Compound & Space group & Case & Functional & QTAIM charge of a single O atom 3.3 Å away from the defect centre [e] & QTAIM charge of a single Si atom 3.4 Å away from the defect centre [e] & QTAIM charge of a single Si atom 3.6 Å away from the defect centre [e] & QTAIM charge of a single Si atom 3.7 Å away from the defect centre [e] & QTAIM charge of a single Si atom 3.9 Å away from the defect centre [e] & QTAIM charge of a single Si atom 4.1 Å away from the defect centre [e] \\
\hline
alpha-quartz O$_{2}$Si & P3$_{2}$21 & Sn–Mg defect pair (Sn$_{\mathrm{Si}}$–Mg$_{\mathrm{Si}}$), charge state -2 & r²SCAN & -1.48 & 3.21 & 3.22 & 3.20 & 3.20 & 3.22 \\